Simulation summary

Formula	Space group	Method	Calculated band gap [eV]
Sn2TiTe2Se4	C2/m	PBEsol+DMFT	0.0